Calculated properties

Task: estimate the rev-vdW-DF2 result for a single In atom adsorbed on a suspended h-BN monolayer (remark: the conduction band edge is a weakly bound state; such values missed their lab check).
Answer: (0/+) thermodynamic transition level below the conduction band edge 2.61 eV

Task: estimate the r²SCAN ΔSCF on r²SCAN+rVV10 geometries result for a surface Si atom (bonded to 3 Co and 2 Si, and to N and Sn of the adsorbate; 0.1 Å above the adsorbate-free surface's top heavy atom) beside reacted Sn(NMe2)4 (split into C6H18N3Sn (on Co and Si) and C2H6N (on Si)) on pristine CoSi2(111) terminated by a complete Si–Co–Si triple layer (adsorbed at an areal density of 0.91/nm²) (remark: its lab check passed, but had no case like this; other products may be lower).
Answer: Fermi-referenced Si 2p3/2 XPS binding energy calibrated to a single measured peak 99.50 eV, ΔEB(Si 2p3/2) relative to the substrate line 0.12 eV, initial-state contribution to the Si 2p3/2 core-level shift relative to the substrate peak 0.15 eV and Si 2p3/2 core-level shift from the substrate line (final-state part only) -0.03 eV